Simulation summary

Formula & Space group & Case & Theory & Logarithmic mean energy of the phonons that couple in r2SCAN, with any correction for spin-orbit coupling [meV] & London penetration depth without defects in r2SCAN, with any correction for spin-orbit coupling [nm] & Coherence length without defects in r2SCAN, with any correction for spin-orbit coupling [nm] & Spread of the superconducting gap over the Fermi surface in r2SCAN, with any correction for spin-orbit coupling [%] & Product of λ and the phonons' mean square energy in r2SCAN, with any correction for spin-orbit coupling [meV²] \\
\hline
Ti2Nb3Cu2 & No. 139 & spin-orbit: if heavy & r2SCAN & 15.0 & 55 & 29 & 59 & 317 \\